Calculated properties

formula  symmetry  theory  volume per atom [Å³ per atom]
AlScBi₂O₆  R3  DFT (r2SCAN)  12
TiSc₂N₃  Immm  DFT (r2SCAN)  11
CuMoHf  P4/nmm  hybrid DFT (HSE06)  16
PdMg₂H₄  I4/mmm  PET-MAD-S 1.6 (machine-learned potential)  9
IrRu₅Ti₂  Amm2  PET-MAD-S 1.6 (machine-learned potential)  14
Cd₂Zn₂STe₃  C2  DFT (r2SCAN)  29
B₄P₂AsSb  R3m  DFT (PBEsol)  14
Zr4TiZn  P4/mmm  DFT (r2SCAN)  21